DFT results

Compound & Case & Theory & Remark & Activation energy from the adsorbed reactant [eV] \\
\hline
acac loss from adsorbed SiI$_3$OC(CH$_3$)(CHC(CH$_3$)(O)), giving acac* + SiI$_3$*, on Ni/Si-terminated NiSi(111) & acac: acetylacetonate & RPBE//rev-vdW-DF2 & a lower, chelated state may have been missed; only an estimate, as no saddle converged & 0.76 \\